[r2SCAN+rVV10] clean (-111)-oriented monoclinic HfO2 surface, surface O atom (bonded to 2 Hf, and to Zr of the adsorbate; 0.1 Å above the adsorbate-free surface's top heavy atom) beside the adsorbed product of the step ZrCl4 → ZrCl3* + Cl*, adsorption density 0.76 nm⁻² (remark: the product may have lower forms): smallest bond length d(O–Hf) = 2.18 Å, length of the longest oxygen–hafnium bond = 2.23 Å, bond length between surface O and adsorbate Zr = 1.95 Å